Compound	Space group	System	Theory	Remark	Result
HfO₂	Pca2₁, #29	Al–N complex (Al(Hf)–N(O)), charge -1, spin 1/2, on the O site with 3 Hf at a mean 2.10 Å, about C1 symmetry, nucleus: O with 1 Al at 1.99 Å and 2 Hf at 2.01 to 2.12 Å, 2.63 Å from the atom with the most spin	r2SCAN on HSE06 geometries	the electron may be partly the host's own	net spin on the atom (in its Voronoi cell) 0.026 electrons
SiH2(NHtBu)2 adsorbed on bare Pd(111)	-	coverage 0.61 per nm², reacted: split into SiC8H20N2 (on Pd) and 2 × H (on Pd), 2 Si-H bonds opened	r2SCAN+rVV10	-	nonlocal dispersion term of the adsorption energy -1.02 eV
gaseous TiCl4(py)	-	name: tetrachloro(pyridine)titanium	binary-encounter-Bethe (BEB) theory on G0W0 levels//ωB97X-D3(BJ)	not checked against measurements	total electron-impact ionization cross section at 100 eV 29.4 Å²; total electron-impact ionization cross section at 200 eV 23.1 Å²; total electron-impact ionization cross section at 500 eV 13.4 Å²; total electron-impact ionization cross section at 1000 eV 8.11 Å²
hydroxylated α-cristobalite SiO₂(101) (single silanols, 4.9 OH/nm²)	-	band of the O-H stretch of hydrogen-bonded OH2 bonded to Y (one mode per cell) at the reacting site before the step Y-O-H* + HfCl4 → Y-O-HfCl3* + HCl (earlier: YCp3 binds at O-H and loses Cp as CpH, then H2O replaces the grafted group's Cp with OH, releasing CpH (twice)), cell area 1.6 nm²	PBEsol	not checked against measurements; one OH had gained or lost an atom beforehand, which the equation doesn't show	infrared intensity (per cell, field normal to the surface) 160 km/mol
C	Fd-3m, #227	Mg–O complex (Mg(C)–O(C)), charge -1, spin 1/2, about Cs symmetry, nucleus: O with 2 C at 1.42 Å and 1 Mg at 1.75 Å, part of the defect, 2.06 Å from the atom with the most spin	DD-PBE0 on HSE06 geometries	-	isotropic ¹⁷O hyperfine coupling a -194 MHz; axial ¹⁷O hyperfine coupling b (A∥ = a + 2b) -12.8 MHz; quadrupole coupling eQVzz/h of ¹⁷O -12.4 MHz; net spin on the atom (in its Voronoi cell) 0.090 electrons
uncovered (0001) face of cobalt	-	O atom (in C4O4W; bonded to C, and to Co of the surface) of the adsorbed product of the step W(CO)5* → W(CO)4* + CO* (earlier: W(CO)6 dissociates at its bond to CO), coverage = 1.19/nm2	r2SCAN ΔSCF on r2SCAN+rVV10 geometries	its lab check passed, but had no case like this; the product may have lower forms	core-level O 1s binding energy (from the Fermi level, calibrated to one measured line) 531.02 eV
baddeleyite (ZrO₂)	-	Ge–Mg complex (Ge(Zr)–Mg(Zr)), charge -1, spin 1/2, about C1 symmetry, nucleus: Zr with 7 O at 2.04 to 2.29 Å, 6.69 Å from the atom with the most spin	r2SCAN on HSE06 geometries	this charge is never the stable one; the isotropic part is numerically unsure by about 3 MHz; the isotropic part lacks core polarization; in a test radical the isotropic part was over 25% off the all-electron value	isotropic ⁹¹Zr hyperfine coupling a -1.35 MHz
ZrSi₂	Cmcm, #63	B diffusing interstitially, resting state: B_Si + kicked-out Si	PBEsol on rescaled r2SCAN geometries	not checked against measurements; an unconverged hop may be higher	migration barrier for diffusion along [001] (without zero-point energy) 1.01 eV; migration barrier for diffusion along [001] (with zero-point energy from r2SCAN) 1.00 eV
4H-SiC	P63mc	F on C's site next to vanadium (V, which isn't a vacancy) on Si's site, 4H polytype, charge -1, spin 3/2, on the hexagonal site of Si and the quasi-cubic site of C, about Cs symmetry, nucleus: Si with 4 C at 1.84 to 1.91 Å, 3.17 Å from the atom with the most spin, mean of 2 alike	HSE06	the isotropic part lacks core polarization	principal ²⁹Si hyperfine value (smallest in size) -7.98 MHz; principal ²⁹Si hyperfine value (middle in size) -8.25 MHz; principal ²⁹Si hyperfine value (largest in size) -10.2 MHz
Si	Fd-3m, #227	interstitial Cl at the perfect screw dislocation, Burgers vector 1/2⟨110⟩, line along ⟨110⟩, core structure: glide set, reconstructed with a double period, one defect per 15.4 Å of line	r²SCAN	this method missed its lab check	binding energy to the dislocation (positive if they attract, charge +1) 2.78 eV
ZrN	Fm-3m	In on Zr's site, rich limits set by the pure elements or spontaneous vacancies, ignoring other compounds	PBEsol on r2SCAN geometries	not checked against measurements	solution energy (Zr-rich, In from bulk In) 4.87 eV; solution energy (N-rich, In from bulk In) 1.90 eV
single-layer PtS₂ stacked on polar single-layer Al₂Te₃ with the α-In₂Se₃ structure	-	2×2 PtS₂ on the tetrahedral side of a √3×√3 polar layer strained to match, 30° twist, P toward PtS₂	HSE06-D3(BJ) on r2SCAN+rVV10 geometries	not checked against measurements	electrostatic potential step (vacuum above minus below) 1.315 V
three-N-backbonded Ga dangling bond plus OH near the interface between SiO₂ and the polar faces of GaN	-	0.6 Å from the SiO₂/Ga-face GaN(0001) interface (interface 1), on the GaN side	HSE06	one site in one model; the passivant also bonds to other atoms	net spin moment (charge state +1) 1 μB; largest Hirshfeld spin of one atom, on N (charge state +1) 0.70 μB
substitutional C at the O site with added H near the interface between amorphous Al₂O₃ and bixbyite In₂O₃(001)	-	d_int = 0.4 Å (in a-Al₂O₃, from interface #1)	r²SCAN	one site in one model; includes a wider rearrangement of the stack; the passivant doesn't stay bonded at the defect; an unsure charge correction; not checked against measurements	binding energy (positive if bound) relative to a free H atom (charge +5 before and after) 4.51 eV; binding energy (positive if bound) relative to a free H atom (Fermi level at mid-gap of bixbyite In2O3) 4.02 eV; binding energy (positive if bound) relative to a free H atom (Fermi level at the CBM of bixbyite In2O3) 3.19 eV
the reaction SiH3N(CH3)2* → SiH2N(CH3)2* + H* on Si-terminated Mo3Si(110) precovered with 3.7 N(CH3)2 per nm²	-	1.35 nm² cell	rev-vdW-DF2	the layer rearranges into a higher form than its reference, and a lower one may exist; the search may have missed a lower arrangement of the layer	Si-H distance in the transition state (breaking bond) 2.43 Å; magnitude of the transition state's imaginary frequency (rigid slab) 315 cm-1; net Bader charge on the adsorbate in the transition state -0.56 e; zero-point correction to the forward barrier -0.08 eV
reaction Ru(PF₃)₅(g) → Ru(PF₃)₄(g) + PF₃(g)	-	-	PBE0-D3(BJ)//ωB97X-D3(BJ)	not checked against measurements	bond dissociation energy at 0 K 1.93 eV
a Si dangling bond (backed by three N) with added S near the interface of SiO2 on Si3N4	-	6.8 Å into the amorphous Si3N4 from interface 1	HSE06	one site in one model; the passivant doesn't stay bonded at the defect; the defect moves or rebonds away from this site; its rebonding leaves an atom further out short of a bond	net spin moment (charge state +3) 0.00 μB; length of the S atom's shortest bond, to N (charge state +3) 1.707 Å; intrinsic atomic orbital (IAO) charge of the S atom (charge state +3) 0.46 e
gaseous Ta(SiH3)Cl4	-	name: tetrachloro(silyl)tantalum	CCSD(T)//ωB97X-D3(BJ)	not checked against measurements	vertical ionization energy 9.58 eV; adiabatic ionization energy (the cation is rearranged) 8.03 eV; vertical electron affinity 1.92 eV; adiabatic electron affinity 2.40 eV; anion vertical detachment energy 2.78 eV
MoP	P-6m2, #187	WC-type crystal, [0001] tensile test, cell otherwise free to relax	r²SCAN	-	true tensile stress (at 1% tensile strain) 4.10 GPa; true tensile stress (at 2.5% tensile strain) 10.1 GPa; true tensile stress (at 5% tensile strain) 19.3 GPa; true tensile stress (at 7.5% tensile strain) 27.0 GPa; true tensile stress (at 10% tensile strain) 31.8 GPa; true tensile stress (at 12.5% tensile strain) 34.4 GPa
detachment of CO from surface-bound Pt(CO), with both CO and Pt staying adsorbed, on Pt(111)	-	-	r2SCAN+rVV10//rev-vdW-DF2	the same calculation in rev-vdW-DF2 missed its lab check	activation barrier from the adsorbed reactant 0.49 eV
monoclinic As₂Se₃	P2₁/c, #14	Nb replacing As (Nb(As)), 4e site, 3-fold Se coordination, ⟨d⟩ = 2.43 Å	G0W0@r2SCAN + r2SCAN+rVV10 relaxation energies	less sure for a partly filled d or f shell; not converged with the cell's size; not checked against measurements	transition level above valence band (+2/+1) 0.61 eV
rutile TiO2	P42/mnm	F on O's site next to Mg on Ti's site, charge 0, spin 1/2, about C1 symmetry, nucleus: Ti with 5 O at 1.81 to 2.06 Å and 1 F at 2.09 Å, 2.06 Å from the atom with the most spin	PBEsol on HSE06 geometries	this charge is never the stable one	isotropic ⁴⁷Ti hyperfine coupling a 2.34 MHz; axial ⁴⁷Ti hyperfine coupling b (A∥ = a + 2b) -0.14 MHz; quadrupole coupling eQVzz/h of ⁴⁷Ti 20.0 MHz; net spin on the atom (in its Voronoi cell) -0.020 electrons
an adlayer of atomic P on Al/Cu-terminated η2-CuAl(001) (axes b < c < a)	-	1.23 nm² cell	r2SCAN+rVV10//rev-vdW-DF2	not checked against measurements; the surface itself rearranges; lies above a mixture of thinner and denser layers in rev-vdW-DF2; may be far too high, as forms that rebuild the surface were set aside	mean formation energy per adsorbate (12.2 per nm², against PH3(g) and H2(g)) -0.44 eV
Bi monomer at an A step (square microfacet) on Ir(111)	-	-	RPBE	-	energy at the step's foot relative to the terrace -0.860 eV
silicon vacancy close to the interface between a SiO₂ overlayer and 4H-SiC(1-100)	-	distance to interface 1: 5.5 Å, within 4H-SiC, site coordination: 4 C	HSE06	one site in one model	net spin moment (charge state -4) 0.00 μB; shortest distance across the vacancy, C-C (charge state -4) 3.29 Å
Br-precovered Mo(110) (5.3 Br per nm²) with adsorbed CH₃CH(CH₃)OH	-	surface cell area 1.12 nm²	rev-vdW-DF2	this method missed its lab check on clean surfaces; the layer rearranges into a higher form than its reference, and a lower one may exist	adsorption energy (negative if bound) -0.77 eV; change in adsorption energy from the clean surface (positive if weaker) 0.26 eV
clean Rh(111) single-crystal surface	-	ordered monolayer of the alkyne C8H6 (R-C≡CH → RCC* + ½ H2, R = phenyl)	BEEF-vdW on rev-vdW-DF2 geometries	this kind of calculation missed its lab check	packing density with the lowest energy per molecule (out of 3.22, 4.02 and 4.6) 4.02 molecules/nm²
α-Al₂O₃ (0001) (hydroxylated, bridging OH: 15.3 nm⁻²)	-	C atom (in a molecule with no bond to the surface; bonded to 3 H and C; one of 2 alike) of intact adsorbed Ru(EtCp)2, coverage = 0.73/nm2	HSE06 ΔSCF on r2SCAN+rVV10 geometries	its lab check passed, but had no case like this	core-level C 1s binding energy (from the vacuum level of the adsorbate-free surface, calibrated to one measured line) 289.32 eV
a-InGaZnO₄ obtained at a quenching rate of 270 K ps⁻¹	-	O atom (neighbours Ga at 1.78 Å (which has 4 O), Zn at 1.89 Å (4 O), Zn at 1.96 Å (6 O); 3.32 Å from the defect) at an O vacancy (charge +2; the missing O was bonded to 1 Ga and 2 Zn; nearest metals Ga at 2.0 Å, Ga at 3.0 Å, Zn at 3.0 Å, Zn at 3.0 Å and Ga at 3.1 Å)	r2SCAN with half a core hole	such values missed their lab check; a learned potential made the glass; includes a lasting rearrangement of the glass	shift of the onset of the O K-edge absorption (relative to the same atom without the defect) -0.10 eV; shift of the centroid of the O K-edge absorption (relative to the same atom without the defect) 0.22 eV
Mn substituting for one Cu atom in the first layer of the Cu(100) surface	-	-	r2SCAN+rVV10 on rescaled rev-vdW-DF2 geometries	the same calculation in rev-vdW-DF2 missed its lab check on pure metals	substitution energy (Mn taken from a free Mn atom, Cu returned to solid Cu) -3.51 eV; segregation energy (from the like site 5.4 Å deep, negative if this site is favored) -0.15 eV
wurtzite AlN	P6₃mc, #186	Sb replacing N (Sb(N)), charge -1, spin 1/2, about Cs symmetry, nucleus: Al with 4 N at 1.90 to 1.94 Å, 3.24 Å from the atom with the most spin	PBEsol on HSE06 geometries	the isotropic part lacks core polarization	isotropic ²⁷Al hyperfine coupling a 52.2 MHz; axial ²⁷Al hyperfine coupling b (A∥ = a + 2b) 0.78 MHz
gas-phase conversion of Al(OH)₂F to Al(OH)₃ via protonolysis by H₂O with release of HF	-	-	collision-limit rate theory on r2SCAN-D4//ωB97X-D3(BJ)	the same calculation in ωB97M-V missed its lab check on rates; no saddle was found, and the real rate may be far lower	log10 of an upper bound on the rate constant in cm³ molecule⁻¹ s⁻¹ (100 °C, high-pressure limit) -16.7; log10 of an upper bound on the rate constant in cm³ molecule⁻¹ s⁻¹ (200 °C, high-pressure limit) -15.2; log10 of an upper bound on the rate constant in cm³ molecule⁻¹ s⁻¹ (300 °C, high-pressure limit) -14.2; log10 of an upper bound on the rate constant in cm³ molecule⁻¹ s⁻¹ (400 °C, high-pressure limit) -13.5